Computed values

* CHNH* fragmentation step giving CH* + NH* on an Ru(0001) slab: harmonic transition-state theory on RPBE//rev-vdW-DF2 200 °C forward rate constant, log10(k/s⁻¹) 4.0, 300 °C forward rate constant, log10(k/s⁻¹) 5.6, 400 °C forward rate constant, log10(k/s⁻¹) 6.8, log10 of the reverse rate constant in s⁻¹ at 300 °C, per site at unit coverages -2.6
* a-InGaZnO4 (low density, 5.24 g/cc), O atom (bonded to 2 In and 1 Ga; 2.86 Å from the defect) at an O vacancy holding two H (charge +2; as one H on metal and a hydroxyl; the missing O was bonded to 2 Ga and 1 Zn; nearest metals Ga at 1.9 Å, Ga at 1.9 Å, Zn at 2.6 Å, In at 3.6 Å and Ga at 3.8 Å): r²SCAN (remark: not checked against measurements; a learned potential made the glass; without the cell's charged background, about 0.2 eV higher per unit of positive charge; with the core hole its sign may differ) initial-state O 1s binding energy relative to the average for oxygen in the defect-free film -0.19 eV, initial-state contribution to the O 1s binding energy shift, referenced to the same atom with no defect present -0.22 eV
* (101) surface of α-cristobalite SiO2 with a single-silanol density of 4.9 nm⁻², N atom (in C8H20MoN3; bonded to 2 H and Mo; accepting an H bond from O) of the adsorbed product of the step O-Mo(NtBu)2(NMe2)* + NH3 → O-Mo(NtBu)2(NH2)* + HNMe2 (earlier: Mo(NtBu)2(NMe2)2 binds at O-H and loses NMe2 as HNMe2), coverage 0.61 per nm²: r2SCAN ΔSCF on r2SCAN+rVV10 geometries (remark: not checked against measurements; the product may have lower forms) XPS chemical shift of N 1s vs. N bonded to 3 H in NH3(g) -1.43 eV, initial-state N 1s chemical shift referenced to N bonded to 3 H atoms in the free NH3 molecule 1.15 eV, N 1s final-state shift (screening part only) vs. N bonded to 3 H in NH3(g) -2.58 eV
* diamond cubic Si (Fd-3m), N on Si's site next to Sn on Si's site, charge +1, C3v symmetry, local vibrational mode: the only one, 2-fold degenerate: RPBE at r2SCAN's lattice (remark: may depend on the cell's size and k-points) harmonic frequency 521 1/cm
* pristine cobalt (0001) substrate, F atom (bonded to Mo; F-Mo 1.83 Å; one of 2 alike) of intact adsorbed MoF6, coverage 1.19 per nm²: r2SCAN ΔSCF on r2SCAN+rVV10 geometries (remark: not checked against measurements; at best metastable, as a reacted form is lower; a charge-transfer final state, so the main line may lie higher) F 1s binding energy shift relative to F bonded to Mo in gas-phase MoF6 (work function of the adsorbate-free surface added) -4.65 eV, F 1s final-state shift (screening part only) vs. Mo-bonded F in MoF6(g), after adding the adsorbate-free surface work function -3.37 eV
* β-Si3N4 (P6_3/m), interstitial Si (Si_i), net spin 0 μB at charge 0 and 1 μB at charge -1: HSE06 (remark: the spin is unsure) charge-state transition level (−/0) referenced to the VBM 4.03 eV, charge-state transition level (−/0) under the CBM 1.74 eV
* amorphous Al2O3 with 7.2 OH per 100 Å² of surface, reaction Si(nPr)Cl3 → SiC3H7Cl2* + Cl* (Si(nPr)Cl3 = trichloro(propyl)silane), 1.11 nm² cell, gas at 10 Pa: transition-state theory on HSE06-D3(BJ)//r2SCAN+rVV10 (remark: r2SCAN+rVV10 missed its lab check on sticking probabilities; includes a surface proton's move; one patch of a glass that a learned potential made; other bonds change too; the product can fall back, so it assumes a further step that takes 1 s; the slab has a lower form; with estimated vibrations) log10 of the net rate per site in s⁻¹ at 150 °C, for this reaction in the absence of competing ones 2.9, log10 of the net rate per site in s⁻¹ at 250 °C, for this reaction in the absence of competing ones 0.6, log10 of the net rate per site in s⁻¹ at 350 °C, for this reaction in the absence of competing ones -1.9, log10 of the net rate per site in s⁻¹ at 450 °C, for this reaction in the absence of competing ones -3.7
* an isolated pair of neutral Se and W atoms, lowest electronic state found, head-on collision, by centre-of-mass energy: scalar-relativistic CCSD(T) (remark: not checked against measurements; lacks spin-orbit coupling, which matters here) internuclear separation at closest approach for E = 1 eV 1.762 angstrom, internuclear separation at closest approach for E = 3 eV 1.708 angstrom, internuclear separation at closest approach for E = 10 eV 1.587 angstrom, internuclear separation at closest approach for E = 30 eV 1.405 angstrom, internuclear separation at closest approach for E = 100 eV 1.148 angstrom, internuclear separation at closest approach for E = 300 eV 0.907 angstrom
* Ni(tmeda)Cl2* + AlH2* → Ni(tmeda)Cl* + AlH2Cl* on the Al/Ni-terminated NiAl(110) surface, tmeda: tetramethylethylenediamine: harmonic transition-state theory on r2SCAN+rVV10//rev-vdW-DF2 (remark: the same calculation in rev-vdW-DF2 missed its lab check on barriers; the saddle is only one stage's, and another may be higher; DFT didn't follow the whole path) log10 k_fwd (s⁻¹ per site, unit coverages) at 200 °C 9.1, log10 k_fwd (s⁻¹ per site, unit coverages) at 300 °C 9.7, log10 k_fwd (s⁻¹ per site, unit coverages) at 400 °C 10.1, log10 of the reverse rate constant in s⁻¹ at 300 °C, per site at unit coverages 0.4
* antiparallel HfSe2 homobilayer switching from AbC AcB to AbC BaC stacking by interlayer sliding, at -2% biaxial strain, sites lettered from the bottom, anions in capitals: r2SCAN+rVV10 (remark: this method missed its lab check) Frenkel–Kontorova width of a shear-type domain wall 4.77 nm
* bare Au(111), ordered monolayer of the carboxylic acid C19H38O2 (R-COOH → RCOO* + ½ H2, R = octadecyl), 4.58 molecules per nm², 1 per cell: rev-vdW-DF2 (remark: not checked against measurements; without the herringbone reconstruction) monolayer formation energy per molecule from the uncoated substrate and the vapor (negative values favorable) -1.20 eV, monolayer formation energy per unit area from the uncoated surface and the gas (negative if favourable) -5.5 eV/nm², WF of the uncoated surface 5.44 eV
* coherently strained Pb on Zr(0001): RPBE (remark: the same calculation in r2SCAN+rVV10 missed its lab check on wetting; the slab's magnetism may be an artefact) energy per atom to add ML 1, referenced to strain-free bulk metal (negative if wetting) -0.72 eV, differential formation energy per atom of monolayer 2 (reference: unstrained bulk metal) 0.28 eV, surface energy change Δγ at 1 ML, with the film metal referenced to its bulk -1.25 J m-2, average energy per atom to desorb the whole first monolayer as free atoms 3.22 eV, energy per film atom to move the first monolayer from on top of the substrate to just below its top layer 0.77 eV